First-principles data

According to HSE06, a Hg_Si center in beta-Si₃N₄ (total magnetic moment 1 μB for q = -1 and 0 μB for q = -2) (remark: such energies were too low in their lab check) has a photon energy of vertical emission on electron capture at charge -1, if radiative of 3.66 eV, a vertical defect-to-conduction-band transition energy, initial charge -2 of 4.76 eV, a classical (Franck-Condon) emission energy for radiative hole capture at charge -2 of 1.01 eV and an E_abs for hole photoemission to the valence band from q = -1 (vertical) of 2.11 eV.